{"compound": "Ba2ZrSnO6", "space_group": "P4/mmm", "method": "DFT-r2SCAN", "remark": "doubtful: it includes the strain energy of another functional's geometry", "formation energy from the elements [eV/atom]": -3.06}
{"compound": "InAgO", "space_group": "F-43m", "method": "DFT (LDA)", "calculated bandgap [eV]": 0.00}